DFT results

According to DFT-r2SCAN, BaO6OsPt (space group P312) has an Os magnetic moment of 0.85 μB.
At the DFT-r2SCAN level, ZrMn3B2 (space group P6/mmm) shows a Zr magnetic moment of -0.38 μB, a Mn magnetic moment of 2.09 μB and a B magnetic moment of -0.17 μB.